compound, case, method, remark, result
(-111) face of monoclinic-phase HfO2 hydroxylated to 2.3 terminal and 2.3 bridging OH nm⁻² with 2.3 coadsorbed H2O nm⁻², "surface O atom (bonded to Hf, and to Si of the adsorbate; accepting 2 H bonds from O; 0.4 Å below the adsorbate-free surface's top heavy atom) beside reacted SiCl4 (split into Cl3Si (on Hf and O) and Cl (with no bond to the surface)), at a coverage of 0.76/nm²", HSE06 ΔSCF on r²SCAN+rVV10 geometries, "its lab check passed, but had no case like this; other products may be lower", "core-level O 1s binding energy (from the vacuum level of the adsorbate-free surface, calibrated to one measured line) 535.07 eV; core-level O 1s binding-energy shift (relative to the substrate's own line) 0.34 eV"
"HF-adsorbed anatase TiO2(001) (10.9 HF/nm², initially bare)", "removal of one surface atom as TiF4(g), 1.28 nm² supercell", rev-vdW-DF2//r²SCAN+rVV10, "not checked against measurements; a rebuilt layer, which a real surface needn't reach; an upper bound; the starting surface has a lower form", "removal energy (at the easiest site found, with any ligands taken from the surface) 2.49 eV"
a-HfO2-coated a-In3GaZn2O8, In atom (bonded to 6 O at 2.14 to 2.37 Å; 2.9 Å from the defect's centre; 2.0 Å into the amorphous In3GaZn2O8 from the interface) at an O vacancy with added H (charge +3; 1.1 Å into the amorphous In3GaZn2O8 from the interface) in a stack, PBEsol ΔSCF on HSE06 geometries, atoms' shifts narrowly missed their lab check; one small model of the interface; includes a wider rearrangement of the stack; atoms move off their sites; the passivant doesn't stay bonded at the defect, core-level In 3d binding-energy shift (relative to the mean line inside the amorphous In3GaZn2O8 without the defect) 0.74 eV; initial-state part of the In 3d shift (relative to the mean line inside the amorphous In3GaZn2O8 without the defect) 0.78 eV; final-state (screening) part of the In 3d shift (relative to the mean line inside the amorphous In3GaZn2O8 without the defect) -0.04 eV
bare (111)-oriented Ir, "band of the Si-H stretch of SiH2 bonded to three Ir (the higher in wavenumber of 2 such; one mode per cell) at the reacting site before the step SiH3* → SiH2* + H* (earlier: SiH4 dissociates at its bond to H), 1.0 nm² surface cell", rev-vdW-DF2, "such values missed their lab check in r2SCAN+rVV10; one H had left the Si atom beforehand, which the equation doesn't show", harmonic wavenumber 2104 cm-1
free sheet of graphene, "one impact of a neutral 25 eV Ne atom, incident along the normal, aimed at a point 0.1 Å from the highest C atom, on a line that passes 0.10 Å from C at the top and 1.36 Å from C at the top, slab at 0 K", r²SCAN molecular dynamics, "one trajectory, not a mean", "greatest depth of the Ne (below the host's highest atom, negative above it) -0.77 Å; closest approach of the projectile to any C atom 1.18 Å; greatest recoil energy of any of the slab's C atoms 8.37 eV"
an O dangling bond (backed by one Si) with Cl in place of the O near the interface of SiO2 on Si(110), 5.8 Å into the amorphous SiO2 from interface 1, r²SCAN, one site in one model; shallow levels aren't counted, stable charge across the gap of Si 0.00 e
B on Ru's site in amorphous Ru37Ta37N26, mean over sites, r²SCAN, not checked against measurements; a learned potential made the glass; only 1 site gave a value; sites were chosen for an easy hop of the host's atom, binding energy to a neighbouring Ru vacancy (positive if they attract) 0.53 eV; activation energy of the vacancy hop relative to Ru's own (barrier difference less binding) -0.97 eV
one Nb adatom at the triangular-microfaceted B step of the Pd(111) surface, -, GGA-PBEsol, "the same calculation in r2SCAN+rVV10 missed its lab check on metal adatoms; the adatom is metastable, as it's lower once it enters or rearranges the surface; the program warned about an electronic state", "adsorption energy at the step's foot, from the free atom (negative if bound) -8.427 eV"